| crystal | space group | system | functional | remark | result |
|---|---|---|---|---|---|
| MgPd3Cu2 | P-3m1 | - | HSE06 | - | electronic density of states near the Fermi level (within about 0.4 eV) 0.151 states/eV per atom |
| Bi1 Hf1 Sb1 | P4/nmm, tetragonal | m/n superlattice, m = 1, n = 1 | rSCAN | - | electronic density of states near the Fermi level (within about 0.4 eV) 0.313 states/eV per atom |
| Ti2C | Fd-3m | - | PBEsol | - | electronic density of states near the Fermi level (within about 0.4 eV) 0.528 states/eV per atom |
| Ge2 Ta1 Ti1 V2 | P4mm, tetragonal | - | LDA | - | electronic density of states near the Fermi level (within about 0.4 eV) 0.539 states/eV per atom |
| Ca1 La1 Se1 Te1 | P4mm, tetragonal | m/n superlattice, m = 2, n = 2 | PBEsol | - | electronic density of states near the Fermi level (within about 0.4 eV) 0.400 states/eV per atom |
| Cr3 Ge1 | Pm-3n, cubic | - | HSE06 | - | electronic density of states near the Fermi level (within about 0.4 eV) 0.514 states/eV per atom |
| Mn2Cu5Ni5 | Pmm2 | 1 + 1 superlattice | r2SCAN | not the ground state | electronic density of states near the Fermi level (within about 0.4 eV) 0.664 states/eV per atom; spin polarization P close to the Fermi level -43.94 %; highest spin moment of any atom 3.869 μ_B |
| Fe3AlSiGe | P4/mmm | 1 + 1 superlattice | LDA | - | electronic density of states near the Fermi level (within about 0.4 eV) 0.677 states/eV per atom |
| V2GaC MAX phase | - | - | PBEsol+SOC | - | electronic density of states near the Fermi level (within about 0.4 eV) 0.574 states/eV per atom |
| Hf2Zr2C3S | Cmmm | 1 + 1 superlattice | WC | - | electronic density of states near the Fermi level (within about 0.4 eV) 0.272 states/eV per atom |
| Ag8 Bi2 In1 Sb1 | P-4m2, tetragonal | m/n superlattice, m = 1, n = 1 | PBEsol | - | electronic density of states near the Fermi level (within about 0.4 eV) 0.338 states/eV per atom |
| rock-salt VC | Fm-3m | - | HISS | - | electronic density of states near the Fermi level (within about 0.4 eV) 0.383 states/eV per atom |
| L21 TaNi2Al | - | - | r2SCAN | - | electronic density of states near the Fermi level (within about 0.4 eV) 0.581 states/eV per atom; G_VRH 64.72 GPa; Hill-averaged Young's modulus 176.1 GPa; elastic modulus C11 257.9 GPa; elastic modulus C12 186.6 GPa; elastic modulus C44 96.48 GPa |
| Hf1 Ir1 Si1 | Pnma, orthorhombic | - | HSE06 | - | electronic density of states near the Fermi level (within about 0.4 eV) 0.408 states/eV per atom |
| A15 V3Sn | - | - | rVV10 | - | electronic density of states near the Fermi level (within about 0.4 eV) 1.389 states/eV per atom |
| Hf4Os2Al3In3 | P-6m2 | 1 + 1 superlattice | HSE06 | - | electronic density of states near the Fermi level (within about 0.4 eV) 0.477 states/eV per atom |
| ordered Hf0.5Ti0.5Ag | P21/m, monoclinic | m/n superlattice, m = 4, n = 4 | PBEsol | - | electronic density of states near the Fermi level (within about 0.4 eV) 0.579 states/eV per atom |
| Cu3 Fe1 S2 Se2 | Cmm2, orthorhombic | m/n superlattice, m = 1, n = 1 | AM05 | - | electronic density of states near the Fermi level (within about 0.4 eV) 0.464 states/eV per atom; spin polarization P close to the Fermi level 58.03 %; highest spin moment of any atom 2.477 μ_B |
| CrIrNi | P21/m | - | MVS | - | electronic density of states near the Fermi level (within about 0.4 eV) 0.875 states/eV per atom |
| Al1 In1 Pt1 | P4/nmm, tetragonal | m/n superlattice, m = 1, n = 1 | r2SCAN | - | electronic density of states near the Fermi level (within about 0.4 eV) 0.365 states/eV per atom; G_VRH 35.30 GPa; Hill-averaged Young's modulus 96.64 GPa; ν (Hill average) 0.369; polycrystalline longitudinal sound velocity 4.207 km s⁻¹; speed of sound (shear waves, polycrystal) 1.918 km s⁻¹ |
| Hf4 Sn1 Zn1 | P4/mmm, tetragonal | m/n superlattice, m = 1, n = 1 | HSE06 | - | electronic density of states near the Fermi level (within about 0.4 eV) 0.434 states/eV per atom |
| Ta4Pt4SiGe3 | Pm | - | r2SCAN | - | electronic density of states near the Fermi level (within about 0.4 eV) 0.457 states/eV per atom |
| Pd1 Pt1 Si1 | P4/nmm, tetragonal | - | MN12-SX | - | electronic density of states near the Fermi level (within about 0.4 eV) 0.168 states/eV per atom |
| HfLi2AgAuHg | Pm | 1 + 1 superlattice | rVV10 | - | electronic density of states near the Fermi level (within about 0.4 eV) 0.422 states/eV per atom |
| zinc-blende gallium bismuthide | F-43m, cubic | - | r²SCAN+rVV10 | - | electronic density of states near the Fermi level (within about 0.4 eV) 0.092 states/eV per atom |
| Au1 In2 | P63/mmc, hexagonal | - | r²SCAN+SOC | - | electronic density of states near the Fermi level (within about 0.4 eV) 0.359 states/eV per atom |
| TaNbZn4Tl2 | P4/mmm | 1 + 1 superlattice | PBEsol | - | electronic density of states near the Fermi level (within about 0.4 eV) 0.313 states/eV per atom |
| ordered Sr0.5Ca0.5Pt2Sb2 | P4mm, tetragonal | m/n superlattice, m = 1, n = 1 | r2SCAN | - | electronic density of states near the Fermi level (within about 0.4 eV) 0.450 states/eV per atom |
| PdPt2NiSi2 | P3m1 | - | r2SCAN | - | electronic density of states near the Fermi level (within about 0.4 eV) 0.296 states/eV per atom |
| Ni4 W1 | Immm, orthorhombic | - | r²SCAN+rVV10 | doubtful: the average over energy may be far from the value at the Fermi level itself, and can even change the other way | electronic density of states near the Fermi level (within about 0.4 eV) 1.307 states/eV per atom |
| Nb2SnSiAs2 | P21/m | 2 + 2 superlattice | PBEsol | - | electronic density of states near the Fermi level (within about 0.4 eV) 0.306 states/eV per atom |
| IrRh2Al3 | P4/mmm | - | PBEsol | - | electronic density of states near the Fermi level (within about 0.4 eV) 0.327 states/eV per atom; G_VRH 113.2 GPa; Hill-averaged Young's modulus 290.7 GPa; elastic modulus C11 354.0 GPa; elastic modulus C12 157.3 GPa; elastic modulus C13 161.4 GPa |